DFT results

dissociation of adsorbed cyclo[C(CHC)CH(O)CHCHCHCH] into cyclo[C(CHC)CH(O)CCHCHCH]* and H* on Ru(10-15) | r²SCAN+rVV10//rev-vdW-DF2 (remark: not checked against measurements) | reaction energy with each species adsorbed separately: 0.38 eV